| compound | space group | system | theory | remark | surface energy γ [J/m2] |
|---|---|---|---|---|---|
| (310)-oriented Y5SiS4 surface | I4/m, No. 87 | - | r²SCAN | - | 0.74 |
| (001)-oriented monoclinic rubidium tantalate surface | C2/m, No. 12 | - | r²SCAN | - | 0.38 |
| (100)-oriented CuAu-ordered Ga2AsP surface | P-4m2, No. 115 | - | r²SCAN | - | 0.80 |
| SrGa2As2O7 | R32 | (0001) surface | r²SCAN | - | 0.76 |
| (100)-oriented La5AgSe8 surface | I-4, No. 82 | - | r2SCAN+rVV10 | - | 0.89 |
| (10-10)-oriented Sc7NCl12 surface | R-3, No. 148 | - | r²SCAN | - | 0.20 |
| (331)-oriented cubic pyrochlore scandium pyrogermanate surface | - | - | r²SCAN | may be polar | 1.60 |
| (100)-oriented Y2SnTe4 surface | C2/m, No. 12 | - | r2SCAN+rVV10 | - | 0.22 |
| (001)-oriented Cr3Te2S2 surface | C2/m, No. 12 | - | r²SCAN | - | 0.31 |
| (20-23)-oriented La2Ni2Te surface | P-6m2, No. 187 | non-spin-polarized | r2SCAN+rVV10 | - | 1.00 |
| boron subphosphide (B6P) | R-3m, No. 166 | (12-32) surface | r²SCAN | may be polar | 3.10 |
| Fe5Co | P4/mmm | (110) surface | r²SCAN | - | 2.62 |
| (10-12)-oriented LaPd5 surface | P6/mmm, No. 191 | - | PBEsol | - | 1.70 |
| (010)-oriented Tm5Al2O2 surface | Imma, No. 74 | - | r²SCAN | - | 1.03 |
| (105)-oriented Ra2MgO3 surface | Immm, No. 71 | - | r2SCAN+rVV10 | - | 0.31 |
| (111)-oriented Sc2OsPt surface | Fm-3m, No. 225 | - | r2SCAN+rVV10 | - | 2.45 |